Calculated properties

MnFe<sub>2</sub>AlC in C2/m by r2SCAN meta-GGA → mean atoms-in-molecules (AIM) charge on Mn 0.36 e, mean atoms-in-molecules (AIM) charge on Fe 0.16 e, mean atoms-in-molecules (AIM) charge on Al 0.85 e, mean atoms-in-molecules (AIM) charge on C -1.52 e
NaTlSn<sub>2</sub>I<sub>6</sub> in R3 by r2SCAN+rVV10 → mean atoms-in-molecules (AIM) charge on Na 0.87 e, mean atoms-in-molecules (AIM) charge on Tl 0.61 e, mean atoms-in-molecules (AIM) charge on Sn 0.99 e, mean atoms-in-molecules (AIM) charge on I -0.57 e
La<sub>2</sub>YPd<sub>4</sub>Sn<sub>3</sub> in P-4m2 by r2SCAN meta-GGA → mean atoms-in-molecules (AIM) charge on La 1.55 e, mean atoms-in-molecules (AIM) charge on Y 1.58 e, mean atoms-in-molecules (AIM) charge on Pd -1.08 e, mean atoms-in-molecules (AIM) charge on Sn -0.13 e
TiFe<sub>2</sub>Pd<sub>8</sub> in C2/m by r2SCAN meta-GGA → mean atoms-in-molecules (AIM) charge on Ti 1.59 e, mean atoms-in-molecules (AIM) charge on Fe 0.77 e, mean atoms-in-molecules (AIM) charge on Pd -0.39 e
Cs<sub>2</sub>MgCl<sub>4</sub> in Pnma by r2SCAN+rVV10 → mean atoms-in-molecules (AIM) charge on Cs 0.88 e, mean atoms-in-molecules (AIM) charge on Mg 1.71 e, mean atoms-in-molecules (AIM) charge on Cl -0.87 e
Y<sub>2</sub>SnAs in R-3m by r2SCAN+rVV10 → mean atoms-in-molecules (AIM) charge on Y 1.70 e, mean atoms-in-molecules (AIM) charge on Sn -1.51 e, mean atoms-in-molecules (AIM) charge on As -1.88 e
RbHg<sub>2</sub>InCl<sub>8</sub> in P-1 by r2SCAN+rVV10 → mean atoms-in-molecules (AIM) charge on Rb 0.88 e, mean atoms-in-molecules (AIM) charge on Hg 0.92 e, mean atoms-in-molecules (AIM) charge on In 1.73 e, mean atoms-in-molecules (AIM) charge on Cl -0.56 e
Ba<sub>2</sub>Cr<sub>2</sub>OSe<sub>2</sub>F<sub>2</sub> in I4/mmm by r2SCAN meta-GGA → mean atoms-in-molecules (AIM) charge on Ba 1.58 e, mean atoms-in-molecules (AIM) charge on Cr 1.25 e, mean atoms-in-molecules (AIM) charge on O -1.38 e, mean atoms-in-molecules (AIM) charge on Se -1.29 e, mean atoms-in-molecules (AIM) charge on F -0.85 e